Task: estimate the HISS result for a complex of a vacancy on the oxygen sublattice and a gallium substitutional on aluminum in alpha-aluminium oxide (total magnetic moment 0 μB for q = +2 and 1 μB for q = +1, metastable configuration at q = +1) (remark: one charge is never the lowest (negative U); such values missed their lab check).
Answer: Franck–Condon shift d_FC in charge state +2, from the geometry of charge state +1 1.61 eV, Huang–Rhys factor S for relaxation in charge state +2 from the geometry of charge state +1 27, effective phonon energy ħΩ in charge state +2, along the +2/+1 configuration coordinate 52 meV, Franck–Condon shift d_FC in charge state +1, from the geometry of charge state +2 1.60 eV, Huang–Rhys factor S for relaxation in charge state +1 from the geometry of charge state +2 27 and effective phonon energy ħΩ in charge state +1, along the +2/+1 configuration coordinate 52 meV

Task: estimate the r²SCAN with HSE06 band edges + a polaron self-interaction correction result for a boron substitutional on silicon in α-quartz silicon dioxide (P3₂21, No. 154) (remark: this method missed its lab check on levels).
Answer: relaxation energy E_rel (electron capture, initial charge 0) 2.43 eV, ⟨ħω⟩ (e⁻ capture, initial q = 0) 67 meV, HR factor S, lower limit (e⁻ capture, charge state 0) 36.3 and classical electron capture barrier ΔE_b (initial charge 0) 0.52 eV

Task: estimate the DFT (r2SCAN) result for a boron substitutional on magnesium in B1 magnesia (M_tot = 1 μ_B at q = 0, M_tot = 0 μ_B at q = -1) (remark: from an extrapolated curve; such values missed their lab check).
Answer: Franck–Condon shift d_FC in charge state -1, from the geometry of charge state 0 1.59 eV

Task: estimate the hybrid DFT (HSE06) result for a vacancy on the yttrium sublattice in cubic yttrium(III) oxide (Ia3̄, No. 206) (on Y bonded to 6 O at 2.28 Å on average, magnetization 0 μB per cell at charge -1 and 1 μB per cell at charge -2, not the lowest-energy form at charge -1) (remark: one charge is never the lowest (negative U); a lower electronic state was found; one charge would lose its carrier to a band; such values missed their lab check).
Answer: Franck–Condon shift d_FC in charge state -1, from the geometry of charge state -2 0.61 eV, Huang–Rhys factor S for relaxation in charge state -1 from the geometry of charge state -2 18, effective phonon energy ħΩ in charge state -1, along the -1/-2 configuration coordinate 22 meV, Franck–Condon shift d_FC in charge state -2, from the geometry of charge state -1 0.87 eV, Huang–Rhys factor S for relaxation in charge state -2 from the geometry of charge state -1 22 and effective phonon energy ħΩ in charge state -2, along the -1/-2 configuration coordinate 33 meV

Q: What does DD-r²SCAN give for Tc on Zr's site in monoclinic ZrO2 (P21/c) (net spin 1 μB at charge -2 and 2 μB at charge -3) (remark: the spin is unsure; a lower electronic state was found; one charge is never the lowest (negative U); such values missed their lab check)?
A: The Franck–Condon shift d_FC in charge state -2, from the geometry of charge state -3 is 1.84 eV.

Q: What does DD-r²SCAN give for a complex of the silicon self-interstitial and a substitutional gold atom in diamond cubic elemental silicon (total magnetic moment 1 μB for q = 0 and 0 μB for q = -1, metastable configuration at q = -1) (remark: it has rearranged away from the named sites; one charge is never the lowest (negative U); such values missed their lab check)?
A: The Franck–Condon shift d_FC in charge state 0, from the geometry of charge state -1 is 0.01 eV, the Huang–Rhys factor S for relaxation in charge state 0 from the geometry of charge state -1 is 0.24, the effective phonon energy ħΩ in charge state 0, along the 0/-1 configuration coordinate is 34 meV, the Franck–Condon shift d_FC in charge state -1, from the geometry of charge state 0 is 0.01 eV, the Huang–Rhys factor S for relaxation in charge state -1 from the geometry of charge state 0 is 0.23 and the effective phonon energy ħΩ in charge state -1, along the 0/-1 configuration coordinate is 33 meV.

Q: What does HISS give for a complex of a titanium substitutional on hafnium and a magnesium substitutional on hafnium in monoclinic hafnium dioxide (P2₁/c, No. 14) (M_tot = 0 μ_B at q = -2, M_tot = 1 μ_B at q = -3) (remark: the pair isn't bound at some charges; such values missed their lab check)?
A: The Franck–Condon shift d_FC in charge state -2, from the geometry of charge state -3 is 1.16 eV, the Huang–Rhys factor S for relaxation in charge state -2 from the geometry of charge state -3 is 20, the effective phonon energy ħΩ in charge state -2, along the -2/-3 configuration coordinate is 54 meV, the Franck–Condon shift d_FC in charge state -3, from the geometry of charge state -2 is 1.21 eV, the Huang–Rhys factor S for relaxation in charge state -3 from the geometry of charge state -2 is 21 and the effective phonon energy ħΩ in charge state -3, along the -2/-3 configuration coordinate is 51 meV.

Task: estimate the hybrid DFT (HSE06) result for a complex of a vacancy on the carbon sublattice and a boron substitutional on carbon in 4H-carborundum (both defects at cubic (k) sites of the C sublattice, net magnetic moment 0 μB when the charge is +1 and 1 μB when it is 0) (remark: such values missed their lab check).
Answer: Franck–Condon shift d_FC in charge state +1, from the geometry of charge state 0 0.66 eV, Huang–Rhys factor S for relaxation in charge state +1 from the geometry of charge state 0 15, effective phonon energy ħΩ in charge state +1, along the +1/0 configuration coordinate 39 meV, Franck–Condon shift d_FC in charge state 0, from the geometry of charge state +1 0.58 eV, Huang–Rhys factor S for relaxation in charge state 0 from the geometry of charge state +1 14 and effective phonon energy ħΩ in charge state 0, along the +1/0 configuration coordinate 37 meV